First-principles data

r2SCAN shifted to the HSE06 gap run on LiHgAs (Fddd) finished: computed onset above band gap = 1.11 eV, onset of direct absorption at 10 per μm = 2.39 eV, direct absorption at 589 nm = 2.8 per μm, efficiency of an ideal solar cell 0.5 μm thick by direct absorption = 7.9 %
r2SCAN run on HfIrO6Y (P-31c, #163) finished: mean Bader basin volume (Y) = 12.8 Å³, mean Bader basin volume (Hf) = 10.0 Å³, mean Bader basin volume (Ir) = 11.3 Å³, mean Bader basin volume (O) = 13.8 Å³
r2SCAN+U run on FeO24P6Sn2Ti3 (P1, #1) finished: volume = 13.1 Å³/atom
r2SCAN run on Ca3N6PaPu2 (C2/m, #12) finished: states at Fermi level with spin-orbit coupling = 0.40 per eV per atom
r2SCAN run on Mo2NiPt (Pmm2, #25) finished: volume = 14.1 Å³/atom
r2SCAN+rVV10 run on AuNaNpSe3 (Cmcm, #63) finished: volume = 24.6 Å³/atom
r2SCAN+U shifted to the HSE06 gap run on F6LuU (Fm-3m, #225) finished: direct absorption at 589 nm = 0.00 per μm, efficiency of an ideal solar cell 0.5 μm thick by direct absorption = 0.4 %
r2SCAN+rVV10 run on CdCl5KRb2 (Immm, #71) finished: electrons per atom (filled shells, Cl 3p) = 5.8, band centre from the valence band top (filled shells, Cl 3p) = -1.16 eV
r2SCAN run on Co2P2Sc (P4/nmm, #129) finished: net magnetic moment = 0.10 μB/atom
r2SCAN+rVV10 run on CrK2S6Sb2 (C2/m, #12) finished: sizes of spin moments (with spin-orbit coupling, Cr) = 2.64 μB, net spin moment (with spin-orbit coupling) = 2.41 μB per formula unit
r2SCAN run on Au7Ca2 (Cmcm, #63) finished: reflectance (450 nm) = 51 %, reflectance (550 nm) = 63 %, reflectance (633 nm) = 69 %, reflectance (650 nm) = 70 %
HSE06 run on Ba2FeLaO5 (P21/c, #14) finished: computed band gap = 4.40 eV